- V6Pd2CuAu (Amm2, No. 38), [001] axis strained uniaxially by -2%: SevenNet-0 (machine-learned potential) lowest Γ-point phonon frequency excluding acoustic modes (imaginary reported as negative) 33.36 cm-1
- Ga4PAsSb2 (Pmm2, No. 25): LDA lowest Γ-point phonon frequency excluding acoustic modes (imaginary reported as negative) 44.17 cm-1
- NbMoN (P4/nmm, No. 129), under biaxial strain of +2% in the (001) plane: MACE-MPA-0 (machine-learned potential) lowest Γ-point phonon frequency excluding acoustic modes (imaginary reported as negative) 88.09 cm-1
- α-oxygen (C2/m, No. 12): rVV10 lowest Γ-point phonon frequency excluding acoustic modes (imaginary reported as negative) 21.10 cm-1
- BiSeO (I4/mmm, No. 139): PBEsol+D3 lowest Γ-point phonon frequency excluding acoustic modes (imaginary reported as negative) 52.70 cm-1
- BaLaGa2O6 (Fm-3m): HSE06 lowest Γ-point phonon frequency excluding acoustic modes (imaginary reported as negative) -141.0 cm-1
- InAl3AsSb3 (P3m1, No. 156), using the InGa3AsSb3 cell parameters: HSE06 lowest Γ-point phonon frequency excluding acoustic modes (imaginary reported as negative) 35.16 cm-1
- Ga2In2AlN5 (R-3m, No. 166), using the Sc2In2AlN5 cell parameters: HSE06 lowest Γ-point phonon frequency excluding acoustic modes (imaginary reported as negative) -106.0 cm-1
- Zn4Te3O (P-43m, No. 215): PBEsol lowest Γ-point phonon frequency excluding acoustic modes (imaginary reported as negative) 62.92 cm-1
- LaYAgCu (P4mm, No. 99): PBEsol lowest Γ-point phonon frequency excluding acoustic modes (imaginary reported as negative) 69.75 cm-1
- GaAl3N3As (P3m1), -1.6% biaxial strain in the (0001) plane: PET-OMAD-S (machine-learned potential) lowest Γ-point phonon frequency excluding acoustic modes (imaginary reported as negative) 81.85 cm-1
- CuO (cupric oxide) (P42/mmc, No. 131), under biaxial strain of +3% in the (100) plane: PBEsol lowest Γ-point phonon frequency excluding acoustic modes (imaginary reported as negative) 170.3 cm-1